## Si substituting for Al at the coincidence interface of NiAl(110) with bcc Ta(110), most favourable solute site, one atom per 0.70 nm² of interface, 2:3 surface-cell matching, twisted by 0°, Ta lattice strained 0.1% and 0.1%
r2SCAN results
remark: an idealized interface, with no sites tried inside the Ta
solute-to-nearest-Ni distance for the Si solute: 2.35 Å
solute-to-nearest-Ta distance for the Si solute: 2.70 Å
solute-to-nearest-Al distance for the Si solute: 2.88 Å
Bader charge of solute Si: -0.14 e
Voronoi volume VV of solute Si: 12.2 Å³